Simulation summary

compound  symmetry  method  magnitude of the spin contribution to the plutonium magnetic moment in the presence of SOC [Bohr magnetons]  total spin moment M_spin with spin–orbit coupling (SOC) [μB per formula unit]
Rb2PuHCl6  P-1  r2SCAN+U  4.55  4.85